| compound | symmetry | system | functional | remark | result |
|---|---|---|---|---|---|
| reaction Co(acac)3* → Co(acac)2* + acac* on Si-terminated CoSi2(111) | - | acac: acetylacetonate | harmonic transition-state theory on RPBE//rev-vdW-DF2 | DFT didn't follow the whole path | log10(k$_{rev}$/s⁻¹) at 300 °C, per site at unit coverages 6.5; log10 of the reaction probability per gas-surface collision at 300 °C -21.7 |
| the product complex of the gas-phase ligand exchange Ta((CH3)3CN)(N(CH3)2)3 + Si2H6 → TaH((CH3)3CN)(N(CH3)2)2 + CH3N(CH3)SiH2SiH3 | - | singlet | PW6B95-D3(BJ)//ωB97X-D3(BJ) | not checked against measurements | enthalpy change from the free reactants at 298 K -7.2 kJ mol⁻¹ |
| TiO$_{2}$ with an amorphous structure | - | one Ne atom, bottleneck of one cell, ring = 5 Ti + 5 O, d(bottleneck center–nearest atom) = 1.34 Å in the unperturbed host, guest–host d$_{min}$ = 2.27 Å for Ne···O | r2SCAN on r2SCAN+rVV10 geometries | not checked against measurements; a learned potential made the glass; bonds of the glass change; the top is approximate, as no saddle converged | permeation barrier (highest point on the lowest-barrier path through the glass, relative to the free gas) 2.09 eV; diffusion energy barrier ΔE$_{diff}$ (top of the easiest pathway through the glass, with the lowest-energy site as zero) 1.78 eV |
| α-quartz SiO2 | P3221 | C on O's site next to interstitial F, charge +1, C1 symmetry, local vibrational mode: the 2nd highest of 2, an asymmetric Si-C-Si stretch, in a phonon gap | PBEsol at r2SCAN's lattice | its lab check passed, but had no case like this | harmonic vibrational wavenumber 945 cm⁻¹ |
| the reaction W(C6H6)2(g) + 5 SiH2I2(g) → WSi2(s) + 3 SiI2(g) + 6 C2H2(g) + 3 H2(g) + 4 HI(g) | - | - | RPBE//rev-vdW-DF2 | this method missed its lab check, putting depositions too far uphill | reaction energy (electronic) 15.43 eV; ΔG$_{rxn}$ (200 °C, each gas at 1 bar) 7.31 eV; ΔG$_{rxn}$ (300 °C, each gas at 1 bar) 5.81 eV; ΔG$_{rxn}$ (400 °C, each gas at 1 bar) 4.29 eV |
| a-HfO$_{2}$ with an areal fluorine density of 6.7×10¹⁴ cm⁻² | - | etch step *HfF5 + HCl(g) → *HfF5-Cl + H (on 1 O) (HCl splitting its H-Cl bond), at a site where one Hf atom starts bonded to F at 1.89, F at 2.06, F at 2.09, F at 2.15, F at 2.16, O at 1.96 Å, 1.19 nm² cell | r2SCAN+rVV10 | one patch of a glass that a learned potential made; one site of one small amorphous model; the surface is metastable, as it has a lower form | interatomic Hf-Cl distance in the activated complex (bond made by the reaction) 2.87 Å; r(Cl-H) at the TS, bond broken 1.43 Å; lower bound on the imaginary frequency of the transition state 172 cm⁻¹ |
| asymmetric 54.0° grain boundary (-2 -11 8)/(-4 -1 2) (Σ63) in fcc Cu | - | - | PBEsol | not checked against measurements | interfacial energy of the grain boundary 1.01 J m⁻² |
| perovskite SrTiO3 | - | (111) film at +1% biaxial strain, space group P1, pseudocubic axes a ≤ b ≤ c | PBEsol | not checked against measurements; functionals disagree on how polar it is; omits the quantum motion that keeps real SrTiO3 non-polar | mean polar displacement Δ_Ti along a 0.075 Å; mean polar off-centring of titanium along the b axis 0.065 Å; mean Ti polar displacement ⟨u$_{c}$⟩ 0.060 Å |
| AlH2(N(CH3)2) adsorbed on Al/Ni-terminated NiAl(110) | - | - | detailed balance with unit sticking on RPBE//rev-vdW-DF2 | the same calculation in rev-vdW-DF2 missed its lab check on binding energies | log10(k$_{des}$/s⁻¹) at 200 °C 4.1; log10(k$_{des}$/s⁻¹) at 300 °C 6.5; log10(k$_{des}$/s⁻¹) at 400 °C 8.2 |
| gas-phase reaction Ga(NEt2)3 + HF → GaF(NEt2)2 + HNEt2 | - | - | r2SCAN-D4//PBE0-D3(BJ) | not checked against measurements; the reactants first form a complex; the barrier from the reactants' complex may be much higher | Δ‡H (one step, 298 K, from separated reactants) -57.6 kJ mol⁻¹ |
| the gas-phase dissociative electron attachment e⁻ + Mo(NtBu)2(NMe2)2 → Mo(NtBu)(NMe2)2 + NtBu⁻ | - | - | r2SCAN-D4//ωB97X-D3(BJ) | not checked against measurements; a ground state's spin is unsure | 0 K thermochemical threshold energy 4.67 eV |
| transition state in the aqueous cleavage of the Ge-Ge bond of GeH2(GeH3)-GeH3 (a cluster model of germanium) by HF with HCl | - | 3 further explicit waters, etchant at 1 mol/L, its parts already together, direct path with no adduct; at this point: Ge-F forms, Ge-Ge breaks and 2 H transfers | ωB97M-V/SMD//B3LYP-D4 | - | bond order (Wiberg) of the Ge–Ge linkage to the departing fragment 0.43; IAO partial charge of the central Ge 0.51 e; net atomic charge of the leaving Ge from IAO population analysis -0.02 e; bond order (Wiberg) of the nascent Ge–F bond 0.33 |
| SiH2(NHtBu)2 adsorbed on Ge(100)-(2×1), with one H on each dimer atom | - | coverage 0.39 per nm², intact | RPBE-D3//r2SCAN+rVV10 | not checked against measurements | E$_{ads}$ (negative for stable adsorption) -0.48 eV |
| Al$_{13}$Os$_{4}$ | C2/m | r²SCAN geometry, b < c < a setting | LAK + Boltzmann transport with a constant relaxation time | the same calculation in r2SCAN missed its lab check on Hall coefficients for a constant mean free path; so anisotropic that a polycrystal's value can lie far from the mean | ordinary R$_{H}$ at 295 K (low-field limit, directional average, negative if electron-like) 8.35 ×10⁻¹⁰ m³/C |
| carbon-doped oxide (SiCOH) with one CH3 for every three Si (amorphous Si$_{30}$C$_{10}$O$_{55}$H$_{30}$ model) | - | one NH3 molecule, one amorphous cell, at the diffusion path's bottleneck, nearest atom 1.25 Å from its center in the gas-free matrix, minimum penetrant–matrix distance H–O 2.10 Å | transition-state theory on r2SCAN+rVV10 | not checked against measurements; the glass is a bond-switching model; a lower path may be missing; uncertain by an order of magnitude or more; a real film may be far more permeable | log₁₀[P/(mol m⁻¹ s⁻¹ Pa⁻¹)] (that cell, dilute gas, 200 °C) -19.4; log₁₀[P/(mol m⁻¹ s⁻¹ Pa⁻¹)] (that cell, dilute gas, 400 °C) -18.0 |
| clean Si(001)-(2×1) with one As substituted at the closest like top-layer site that is not bonded to the reaction site | - | reaction SiH3CH3(g) → SiH2CH3* + H* (dissociative adsorption) at the two atoms of one dimer (bare Si and bare Si), 2.36 nm² simulation cell | transition-state theory on rev-vdW-DF2//r2SCAN+rVV10 | r2SCAN+rVV10 missed its lab check on barriers | log k (base 10, s⁻¹) referenced to the adsorbed state, T = 800 °C 10.6; log k (base 10, s⁻¹) referenced to the adsorbed state, T = 1000 °C 10.9 |
| monoclinic arsenic selenide | - | B$_{\mathrm{As}}$ center, 4e site, 3-fold Se coordination, ⟨d⟩ = 2.42 Å | DD-RSH-CAM | - | d$_{min}$(B–Se), q = 0 1.94 Å; B off-site displacement, q = 0 0.96 Å; d$_{min}$(B–Se), q = -2 1.99 Å; B off-site displacement, q = -2 0.79 Å |
| 4H-silicon carbide | - | nearest-neighbor Cl$_{\mathrm{C}}$–V$_{\mathrm{C}}$ pair, both on k sites of C, spin moment 0 μB in charge state +3 and 1 μB in charge state +2, metastable in charge state +3 | HSE06 | such values missed their lab check | ΔE$_{rel}$ at q = +3, initial geometry q = +2 0.58 eV; Huang-Rhys parameter for charge state +3, from the relaxed geometry of charge state +2 15; effective phonon frequency ħΩ for charge state +3 in the +3/+2 configuration coordinate diagram 35 meV; ΔE$_{rel}$ at q = +2, initial geometry q = +3 0.63 eV; Huang-Rhys parameter for charge state +2, from the relaxed geometry of charge state +3 14; effective phonon frequency ħΩ for charge state +2 in the +3/+2 configuration coordinate diagram 39 meV |
| α-aluminum oxide | R$\bar{3}$c | nearest-neighbor C$_{\mathrm{Al}}$–V$_{\mathrm{O}}$ pair, charge +1, C1 symmetry, local vibrational mode: the 2nd highest of 2, mainly a stretch of O-C | PBEsol at r2SCAN's lattice | its lab check passed, but had no case like this | harmonic vibrational wavenumber 1099 cm⁻¹ |
| first transition state in the aqueous cleavage of the P-O bond of PO(OH)2-OPO(OH)2 (a cluster model of phosphosilicate glass) by F⁻ | - | 3 further explicit waters, etchant at 1 mol/L, associative path; at this point: P-F forms and H transfer | B3LYP-D4/C-PCM | - | P–O distance to the leaving group 1.684 Å; unsigned wavenumber of the imaginary mode 178 cm⁻¹; forming P–F bond distance 1.996 Å; ∠(incoming group···central atom–leaving group) 168 deg |
| gallium(III) nitride | - | W$_{\mathrm{i}}$ center, N↑ − N↓ equivalent to 0 μB at q = +6 and 1 μB at q = +5, higher-lying local minimum at q = +5 | HISS | the same atoms are lower as another defect; an unsure charge correction | configuration coordinate displacement ΔQ for the +6/+5 transition 1.88 amu^½ Å; largest atomic displacement between the +6 and +5 charge states 0.08 Å |
| amorphous phase of In-Ga-Zn-O with 1:3:2 cation stoichiometry | - | O atom (bonded to 1 In, 2 Ga and 1 Zn at 1.86 to 2.26 Å), non-defective cell, melt-quench realization 3 | r2SCAN with semicore states | such values missed their lab check; a learned potential made the glass | ¹⁷O C_Q -2.63 MHz |
| gaseous HfCp2H2 | - | - | PBE0-D3(BJ) | - | minimum Hf-C distance from the central atom to a ligand 2.453 Å; longest Hf-C bond length, centre to ligand 2.501 Å; interatomic distance between the central hafnium atom and the hydrogen atom of the ligand 1.843 Å; IAO charge on the central Hf 1.06 e; Q$_{Bader}$ of the central Hf 2.10 e |
| gas-phase reaction HfF(OMe)3 → Hf(OMe)3 + F | - | - | a collision-limit estimate on r2SCAN-D4//PBE0-D3(BJ) | not checked against measurements | log10 of the upper limit to the high-pressure-limit rate constant (s⁻¹) at 200 °C -53.4; log10 of the upper limit to the high-pressure-limit rate constant (s⁻¹) at 300 °C -40.7; log10 of the upper limit to the high-pressure-limit rate constant (s⁻¹) at 400 °C -31.8 |
| surface reaction Ir(acac)2(ads) + H(ads) → Ir(acac)(ads) + Hacac(ads) on Ir(111) | - | Hacac: acetylacetone (enol), acac: acetylacetonate | r2SCAN+rVV10//rev-vdW-DF2 | this method puts whole depositions too far uphill | reaction energy relative to isolated adsorbed species, without coadsorbate interactions -0.02 eV |
| non-crystalline InGaZnO$_{4}$ carrying 6.9 OH per nm² of surface | - | intact adsorbed AlMe3, coverage 0.86 × 10¹⁴ cm⁻² | r2SCAN on r2SCAN+rVV10 geometries | one small patch, and a learned potential made the glass; the surface is metastable, as it has a lower form; at best metastable, as a reacted form is lower | ΔE$_{vac}$ relative to the adsorbate-free surface 0.57 eV |
| amorphous phase of In-Ga-Zn-O with 5:1:6 cation stoichiometry | - | In atom (with a share of the trapped electrons; neighbours O at 2.10, 2.10 and 2.13 Å; nearest metal In at 2.86 Å; 1.85 Å from the defect) at an O vacancy (charge 0; the missing O was bonded to 2 In and 2 Zn; nearest metals Zn at 1.7 Å, In at 1.8 Å, In at 2.0 Å, Zn at 2.4 Å and Zn at 3.1 Å) | LAK on r2SCAN geometries | such values missed their lab check, which had only other elements; a learned potential made the glass | ¹¹⁵In quadrupolar coupling constant C_Q -90 MHz; η (EFG) 0.58 |
| clean (0001) surface of ruthenium | - | reaction Ta(NMe2)5 → Ta(NMe2)4* + NMe2* (Ta(NMe2)5 = pentakis(dimethylamido)tantalum) at a full inhibitor layer of (dimethylamino)trimethylsilane (bound by SiMe3(NMe2) → SiC5H14N* + ½ H2; 1.9 per nm²), surface cell area 1.57 nm², p = 10 Pa | transition-state theory on optB88-vdW//r2SCAN+rVV10 | not checked against measurements; a product has no bond to the surface, and might desorb; the inhibitors move aside, over an unknown barrier; the product can fall back, so it assumes a further step that takes 1 s; with estimated vibrations | base-10 logarithm of the per-site net rate in s⁻¹ at 150 °C, assuming no competing reactions -25.4; base-10 logarithm of the per-site net rate in s⁻¹ at 250 °C, assuming no competing reactions -21.9; base-10 logarithm of the per-site net rate in s⁻¹ at 350 °C, assuming no competing reactions -19.6 |
| elementary step MoHOCl$_{2}$* + * → MoOCl$_{2}$* + H* on Mo(110) | - | - | RPBE//rev-vdW-DF2 | a pose with a barely broken bond is lower; only an estimate, as no saddle converged | activation barrier relative to the adsorbed reactant 0.08 eV |
| cubic diamond (carbon) | - | Ni$_{\mathrm{C}}$ center, total magnetization (μB): 2 for q = 0, 3 for q = -1 | DD-r2SCAN | the spin is unsure; such values missed their lab check | 0 K emission peak width (FWHM) for capture of a CBM electron by the 0 charge state 0.24 eV; full width at half maximum of the emission band at 0 K for hole capture at charge -1 0.23 eV |
| MgO | Fm-3m | interstitial H, charge +1 | r²SCAN | such values missed their lab check, which had only other elements; the frozen core may make Mg's shifts 10 to 20% too large | initial-state Mg 2p core-level binding-energy shift relative to the perfect crystal, averaged over 3 atoms 1.9 Å from the defect center 0.72 eV; defect-induced change in the 2p binding energy of one magnesium atom 2.7 Å from the center of the defect (initial-state model, relative to the perfect crystal) 0.33 eV; initial-state Mg 2p core-level binding-energy shift relative to the perfect crystal, averaged over 3 atoms 2.8 Å from the defect center 0.61 eV |
| Si–Ge oxidation reaction between HO$_{2}$⁻ and the SiF$_{3}$–GeH$_{3}$ molecular cluster model of SiGe in aqueous solution | - | with 3 more explicit water molecules and 1 mol dm⁻³ etchant, oxidation in more than one step, not the most favourable route found | PBE0-D3(BJ)/SMD//B3LYP-D4 | this method missed its lab check; rough, as a constrained structure stands in for a saddle; ωB97M-V's barriers for Ge and SiGe are far above those from measured etch rates | Gibbs free energy barrier at 25 °C (largest rise from the reactants or any preceding minimum) 40.5 kJ mol⁻¹ |